First-principles data

Within GGA-PBEsol, Pb2Sn2MgTe5 (R3m) (remark: without LO-TO splitting) is found to have an ω_max(Γ) of 198 cm⁻¹. Within r2SCAN meta-GGA, tetragonal V2Pd (P4/nmm) (under 4 GPa) is found to have a volume change of -1.981 %. Within PET-MAD-S 1.6 (machine-learned potential), tetragonal Nb2TaIr (P4_2/mmc) (remark: without LO-TO splitting) is found to have an ω_max(Γ) of 272 cm⁻¹. Within r²SCAN+D3(BJ), monoclinic P2Te5 (C2/m) is found to have an electronic DOS in a window of about ±0.2 eV centered on the Fermi energy of 0.080 states/eV per atom.